First-principles data

* amorphous Al2O3 with 7.2 F per nm², Al atom (bonded to 2 C and Cl, and to F of the surface) of intact adsorbed AlMe2Cl, coverage 0.90 per nm²: HSE06 ΔSCF on r2SCAN+rVV10 geometries (remark: its lab check passed, but had no case like this; one small patch, and a learned potential made the glass; the surface is metastable, as it has a lower form; a bond of the surface opens) ΔEB(Al 2p3/2) relative to the substrate line -1.13 eV